monoclinic VHfSeTe3 [Pm], constrained to the HfNbSeTe3 lattice; r2SCAN+rVV10; DOS within ~0.2 eV of EF: 0.363 states/eV per atom; spin polarisation in the vicinity of the Fermi level: 49.62 %; G_Hill: 16.12 GPa; Young's modulus E in the Hill approximation: 40.27 GPa; maximum site-projected spin moment: 1.779 μB; Poisson's ratio (Voigt–Reuss–Hill average): 0.249
cubic Pd4AuSc [F-43m], constrained to the ErAuPd4 lattice; PBEsol+U; DOS within ~0.2 eV of EF: 0.649 states/eV per atom
tetragonal BiIn6Ag [P4/mmm]; HSE06; DOS within ~0.2 eV of EF: 0.309 states/eV per atom
monoclinic GaCuY [C2/m]; BEEF-vdW; DOS within ~0.2 eV of EF: 0.549 states/eV per atom
trigonal SnCdS [P3m1]; HSE12s; DOS within ~0.2 eV of EF: 0.285 states/eV per atom; average electron speed at the Fermi level: 7.930 10⁵ m/s
cubic Zn2Ta [Fd-3m]; PBEsol+SOC; DOS within ~0.2 eV of EF: 0.424 states/eV per atom
orthorhombic PtGe3Ni2Si3 [Amm2], pressurized to 4 GPa; BLYP (remark: doubtful); DOS within ~0.2 eV of EF: 0.379 states/eV per atom
FePt2Ag [P4/mmm]; PBEsol+SOC; DOS within ~0.2 eV of EF: 0.681 states/eV per atom; maximum site-projected spin moment: 2.877 μB; maximum magnitude of the site-projected orbital moment: 0.056 μB
Ti5Si3Ge2 [Cm], on the lattice of Sn5Si3Ge2; rMS-RPBEl; DOS within ~0.2 eV of EF: 1.013 states/eV per atom
trigonal ordered Sr0.5Ca0.5AuSn [P-3m1]; LDA; DOS within ~0.2 eV of EF: 0.349 states/eV per atom
monoclinic Re2Y2CSi2 [C2/m]; PBEsol; DOS within ~0.2 eV of EF: 0.543 states/eV per atom
tetragonal BiIn2Te [P4/mmm], constrained to the In2BiSe lattice; HISS; DOS within ~0.2 eV of EF: 0.261 states/eV per atom; average electron speed at the Fermi level: 12.30 10⁵ m/s
orthorhombic ordered Hg0.5Mg0.5S0.25Te0.75 [Pmmm]; LDA; DOS within ~0.2 eV of EF: 0.262 states/eV per atom
MgPt5Sn [P4/mmm]; HSE06; DOS within ~0.2 eV of EF: 0.487 states/eV per atom
V2Cr2Al5 [Immm], +2% biaxial strain in the (001) plane; optPBE-vdW; DOS within ~0.2 eV of EF: 0.752 states/eV per atom; spin polarisation in the vicinity of the Fermi level: -4.02 %; maximum site-projected spin moment: 1.245 μB
hexagonal Hf4C2AsS [P-6m2], ε_[0001] = +0.5%, uniaxial; PBEsol; DOS within ~0.2 eV of EF: 0.324 states/eV per atom; E(ε) − E(0): 0.291 meV atom⁻¹; uniaxial stress (tension positive): 1.192 GPa
orthorhombic Bi3SnGaZn [Imm2], +4.5% [001]/[100] shear strain; HSE06; DOS within ~0.2 eV of EF: 0.076 states/eV per atom; E(ε) − E(0): 5.461 meV atom⁻¹; shearing stress (τ): 1.142 GPa
orthorhombic Re3TaTi [Fmm2], pressurized to 10 GPa; r²SCAN; DOS within ~0.2 eV of EF: 0.546 states/eV per atom
monoclinic ordered Al2S1.5SeTe0.5 [Cm]; HSE06+D3(BJ); DOS within ~0.2 eV of EF: 0.080 states/eV per atom
CdO [P63/mmc]; r²SCAN; DOS within ~0.2 eV of EF: 0.152 states/eV per atom; average electron speed at the Fermi level: 1.899 10⁵ m/s
La2BiAs [P4/mmm], at 0.5 GPa; r²SCAN; DOS within ~0.2 eV of EF: 0.057 states/eV per atom
orthorhombic AlAg3CuTi [Amm2]; SOGGA; DOS within ~0.2 eV of EF: 0.357 states/eV per atom
orthorhombic Ga4Ti3 [Immm]; SG4; DOS within ~0.2 eV of EF: 0.514 states/eV per atom
orthorhombic ordered SrMn2Si1.5Ge0.5 [Amm2], pressurized to 6 GPa; r²SCAN (remark: doubtful: the cells may be in different spin or electronic states, so their differences needn't come from the stated change); DOS within ~0.2 eV of EF: 0.470 states/eV per atom; spin polarisation in the vicinity of the Fermi level: -32.66 %; maximum site-projected spin moment: 2.551 μB